Simulation summary

Within r2SCAN+rVV10, rhombohedral HoLi₂CsI₆ (R-3) is found to have a volume of 43.7 Å3/atom.